1. MgCdZn2O4 (magnesium cadmium zinc oxide) [Pm, monoclinic]: PBEsol+U (remark: doubtful: it includes the strain energy of another functional's geometry) mixing enthalpy with respect to Pmc21 CdZnO2 and Pmc21 MgZnO2 15.99 meV atom⁻¹